Computed values

LiI [No. 164], +1% strain along the [1-100] axis, no transverse cell relaxation
functional: HSE06+D3
computed smallest direct gap: 5.189 eV
energy relative to the unstrained cell: 0.185 meV/atom
uniaxial stress, positive in tension: 0.205 GPa
experiment: unstrained LiI (Fm-3m): band gap 5.9 eV